compound	space group	case	method	remark	result
elementary step SiH3N(CH3)2* → SiH2N(CH3)2* + H* over the silicon-terminated (021) facet of C49-phase TiSi2 (axis convention a < c < b)	-	-	harmonic transition-state theory on rev-vdW-DF2	this method missed its lab check on barriers; the surface itself rearranges	base-10 logarithm of the forward reaction rate constant in s⁻¹ at 200 °C 12.7; base-10 logarithm of the forward reaction rate constant in s⁻¹ at 300 °C 12.8; base-10 logarithm of the forward reaction rate constant in s⁻¹ at 400 °C 12.9; log10 of the backward rate constant in site⁻¹ s⁻¹ at 300 °C and unit coverages 9.3; log10 of the fraction of gas-phase collisions with the surface that lead to reaction at 300 °C 0.0
wurtzite-type CoO(0001) surface with a bridging OH coverage of 5.7 nm⁻² (model of the native oxide of Co)	-	tricarbonyl(trimethylenemethane)ruthenium adsorbed on a full inhibitor layer of acetylacetone (enol) (bound by Hacac + OH* → C5H7O2* + H2O; 2.8 per nm²), less one molecule per cell,, 1.40 nm² supercell	HSE06-D3(BJ)//r²SCAN+rVV10	not checked against measurements	molecular adsorption energy (negative if bound) -0.66 eV
an interstitial O2 molecule in amorphous In-Ga-Zn oxide (In:Ga:Zn = 4:2:3)	-	at a site beside a void where it rests at charge 0 as a triplet O2 molecule, with O bonded to no metal, and O bonded to no metal, Fermi level at the conduction band minimum, against O2 gas	HSE06 (relaxed in HSE06)	a learned potential made the glass; not checked against measurements, and a related check on crystals missed; without dispersion; one site in one model	formation energy in charge state 0 0.88 eV; formation energy in charge state -1 -0.16 eV; formation energy in charge state -2 -0.68 eV
T-phase (P42/nmc) Hf0.5Zr0.5O2 (112) film with 10 layers of metal ions and vacuum on both sides	-	indices based on a 3.6 × 3.6 × 5.2 Å unit cell, layered Hf/Zr ordering, bare surfaces	one-shot HSE06 on r²SCAN+rVV10 orbitals and geometries	this method missed its lab check; it may have no barrier to the lower form; only metastable; the k-mesh can miss a band edge	average bulk-referenced IP of the two surfaces 7.92 eV
the gas-phase reaction Sb(NMe2) → Sb + NMe2	-	-	PBE0-D3(BJ)	a ground state's spin is unsure	r(Sb-N), leaving ligand, reactant geometry 2.015 angstrom; sum of Wiberg-Mayer bond orders to the leaving ligand 1.06; relaxed force constant of the dissociating bond 286 N/m; q_Bader(LG), reactant (LG = leaving group) -0.47 e; vertical electronic dissociation energy (unrelaxed fragments) 189 kJ mol⁻¹
Ir(111) (clean surface)	-	Si atom (in C6H14NSi; bonded to N, and to 3 Ir of the surface) of reacted SiH3(NiPr2) (split into C6H14NSi (on Ir) and 3 × H (on Ir)), coverage = 0.98/nm2	RPBE ΔSCF on r²SCAN+rVV10 geometries	not checked against measurements; other products may be lower	Si 2p3/2 core-level shift (CLS) referenced to Si coordinated by 3 H and N in gas-phase SiH3(NiPr2), aligned to the vacuum level by adding the adsorbate-free surface's work function -1.25 eV
gas-phase reaction Pt(CH2CHCH2)2 → PtH(CH2CHCH2) + CH2CCH2	-	-	RPBE//PBE0-D3(BJ)	the same calculation in ωB97M-V missed its lab check on main-group barriers; the saddle lies below the separated products; a bond opens before this saddle, over an unknown barrier	transition-state enthalpy relative to reactants at 298 K, one step 116.0 kJ mol⁻¹
wurtzite OZn	P6_3mc, hexagonal	gallium on the zinc site, q = +1	r²SCAN	such values missed their lab check, which had only other elements	initial-state Zn 2p core-level binding-energy shift relative to the perfect crystal, averaged over 6 atoms 3.2 Å from the defect center 0.53 eV; initial-state Zn 2p core-level binding-energy shift relative to the perfect crystal, averaged over 6 atoms 3.3 Å from the defect center 0.53 eV
zinc-blende SiGe	F-43m	interstitial B, an ordered alloy, charge +1, C3v symmetry, atom: the defect's B, with 1 Si and 4 Ge as neighbours	r²SCAN	the structure may be metastable in r2SCAN; further local modes may be missing	on-site IFC along the stiffest principal axis (rest of the lattice fixed) 17.4 eV/Å²; intermediate principal value of the onsite force-constant tensor Φii (all other atoms clamped) 5.21 eV/Å²; on-site force constant along the softest direction (all other atoms fixed) 5.19 eV/Å²
dissociation of adsorbed HCOOH into adsorbed COOH and H on Cl-precovered Mo(110) (5.3 Cl atoms per nm²)	-	surface cell area 1.12 nm²	harmonic transition-state theory on r²SCAN+rVV10//rev-vdW-DF2	the same calculation in rev-vdW-DF2 missed its lab check on clean surfaces' barriers; the layer rearranges into a higher form than its reference, and a lower one may exist; the barrier may be too high, as the path starts above the reactants' lowest state	base-10 logarithm of the forward reaction rate constant in s⁻¹ at 200 °C 11.0; base-10 logarithm of the forward reaction rate constant in s⁻¹ at 300 °C 11.4; base-10 logarithm of the forward reaction rate constant in s⁻¹ at 400 °C 11.6
Ti at the coincidence interface of Mo(110) with Ta-terminated WC-type TaN(0001)	-	one solute atom per 1.05 nm², matched at 15:14 surface cells, rotated by 0.4°, TaN strained by 1.4% and -0.7%	r²SCAN	not checked against measurements; an idealized interface, with no sites tried inside the TaN	E_seg at the most favorable segregation site, relative to a substitutional site in bulk Mo (negative if bound) 0.12 eV
bare W(110)	-	reaction [C2H5O]* + HfCp(NMe2)3 → NMe2* + [C2H5O]Hf(C5H5)(NMe2)2 (HfCp(NMe2)3 = (cyclopentadienyl)tris(dimethylamido)hafnium) at a full inhibitor layer of ethanol (bound by EtOH → C2H5O* + ½ H2; 6.7 per nm²), less one molecule per cell,, 1.48 nm² cell, gas at 10 Pa	transition-state theory on r²SCAN+rVV10	not checked against measurements; a structure isn't fully relaxed; from a constrained structure, not a true saddle; the final products' energy is unknown; the reference layer relaxed to a lower form; with estimated vibrations	log10 of the net turnover frequency in s⁻¹ at 150 °C, neglecting competing reactions -43.5; log10 of the net turnover frequency in s⁻¹ at 250 °C, neglecting competing reactions -36.6; log10 of the net turnover frequency in s⁻¹ at 350 °C, neglecting competing reactions -31.8